First-principles data

Q: What does r2SCAN+rVV10 give for the band of the Si-O stretch of OH bonded to Si (mixed with the motion of the slab's own bonds; one mode per cell) at the reacting site before the step O-H* + HfCl4 → O-HfCl3* + HCl on dried amorphous SiO2, with strained, exposed Si and 1.4 free OH per nm² (1.5 nm² cell) (remark: one small patch, and a learned potential made the glass)?
A: The share of the assigned vibration in the band is 80 %.